crystal; space group; functional; computed minimum direct energy gap [eV]
Sb4GaN5; R3m; revPBE+D3(BJ); 0.515